First-principles data

At the B3LYP-D4/C-PCM level, TS2 for the aqueous HO₂⁻ oxidation of the Si-Si bond in the SiH(SiH₃)₂-SiH₃ silicon cluster (no further explicit waters, etchant at 1 mol/L, multistep oxidation; at this point: Si-O forms, Si-Si breaks and O-O breaks) shows an interatomic distance r(Si-Si) for the bond to the departing group of 2.499 angstrom and an absolute value of the imaginary frequency of 334 cm⁻¹.
According to HSE06 on r2SCAN+rVV10 geometries, polar orthorhombic (Pca21) ZrO2 with Mg on 6.25% of the cation sites and W on 6.25% of the cation sites (stress-free, one quasi-random Zr28Mg2W2O64 cell, lowest unconstrained path found for polarization reversal in 32 formula units) (remark: not checked against measurements) has an energy barrier to polarisation reversal, ΔEb of 8.5 meV per formula unit.
At the r2SCAN meta-GGA level, a Ga atom (bonded to 4 O; 3.38 Å from the defect) at an O vacancy with two H 4.0 and 5.8 Å away (charge +2; as one H on metal and a hydroxyl; the missing O was bonded to 3 Ga; the metals nearest to the vacant site are Ga at 2.1 Å, Ga at 2.2 Å, Ga at 2.6 Å, Ga at 2.8 Å and Ga at 3.0 Å) in amorphous indium-gallium oxide (1:5 In:Ga) (remark: such values missed their lab check; a learned potential made the glass; includes a lasting rearrangement of the glass) shows a ⁷¹Ga quadrupolar coupling constant C_Q of 12.2 MHz and an asymmetry ηQ of the quadrupole coupling tensor of 0.78.
According to r2SCAN with semicore states, an O atom (bonded to 2 In and 2 Zn at 2.04 to 2.23 Å) in amorphous In-Zn oxide (In:Zn = 1:3) (defect-free, quenched sample 7) (remark: such values missed their lab check; a learned potential made the glass) has a ¹⁷O C_Q of -3.40 MHz.
According to r2SCAN+rVV10, polar orthorhombic (Pca21) HfO2 with La on 12.5% of the cation sites and compensating vacancies on 3.12% of the O sites ((001) film at -2% biaxial strain, one quasi-random Hf28La4O62 cell, uniform polarization reversal with oxygen crossing the cation planes, through Pbcm) (remark: the polar phase is strongly distorted) has a VTS per cation of 33.73 Å³ and a calculated band gap (at the transition state) of 3.41 eV.
At the r2SCAN+rVV10 level, the reaction H* + H* → H2(g) (recombinative desorption) at two top atoms that face each other across a trough (Ga-H and N-H) on otherwise bare GaN(10-10) (1.32 nm² supercell) (remark: this method missed its lab check on barriers) shows a reaction barrier of 1.40 eV, a reverse barrier from the adsorbed products of 0.12 eV and an energetic span of the reaction path, desorption included (largest rise from any state to a later one) of 1.44 eV.
At the r2SCAN on r2SCAN+rVV10 geometries level, a C atom (in C7H9O3Ru; bonded to 2 H and 2 C) of the adsorbed product of the step O-Ru(EtCp)* + O3 → O-Ru(EtCpO3)* (earlier: Ru(EtCp)(dmpd) binds at O-H and loses dmpd as Hdmpd; dmpd = 2,4-dimethylpentadienyl) on OH-terminated α-cristobalite SiO₂(101) bearing 4.9 single Si–OH groups per square nanometer (adsorption density 0.61 nm⁻²) (remark: the product may have lower forms) shows a Bader charge on C in the ground state of 0.06 e, a Bader charge on core-ionised C, counting the hole's positive charge of -1.09 e and a screening electrons gained by the adsorbate with the core hole (Bader count, which overstates charge transfer) of 0.12.
At the LAK on r2SCAN geometries level, a Zn atom (bonded to 4 O at 1.91 to 2.18 Å) in amorphous gallium-zinc oxide (1:5 Ga:Zn) (defect-free, melt-quenched sample 4) (remark: such values missed their lab check; a learned potential made the glass; the sign means little, as η is near 1) shows a ⁶⁷Zn quadrupolar coupling constant C_Q of 24.9 MHz.
At the PBEsol on r2SCAN geometries level, vacancy-assisted Sn migration in Ru₂Al₃ (space group I4/mmm, #139) (replacing aluminum, with an aluminum-site vacancy as its partner) (remark: the same calculation in r2SCAN missed its lab check; an upper bound) shows an activation energy of diffusion at a fixed vacancy concentration of 1.10 eV.
At the PBEsol on r2SCAN geometries level, substitutional Au on the Nb site (AuNb) in niobium trialuminide (space group I4/mmm, #139) (remark: not checked against measurements) shows a solution energy of Au relative to bulk Au and bulk Nb of 1.77 eV.
According to HSE06 hybrid DFT, substitutional C on the As site neighboring a Ga antisite on the As site (CAs–GaAs) in gallium monoarsenide (charge 0, spin 1/2, about Cs symmetry, nucleus: Ga with 3 As at 2.41 to 2.48 Å and 1 Ga at 2.52 Å, 2.52 Å from the atom with the most spin, mean of 2 alike) (remark: probably depends on the cell's size; the isotropic part lacks core polarization) has a gallium-69 contact hyperfine constant of 163 MHz and a ⁶⁹Ga anisotropic hyperfine parameter b (A∥ = a + 2b) of 44.6 MHz.
According to r2SCAN meta-GGA, F bound to the B vacancy in hafnium diboride (space group P6/mmm, #191) (F adjacent to 3 Hf and 4 B) has a F LVM energy (lowest of 3 modes, fixed host) of 46 meV, a second-lowest of the three local vibrational mode energies of F (host atoms fixed) of 71 meV and a highest F vibrational frequency ħω in the rigid-lattice approximation of 71 meV.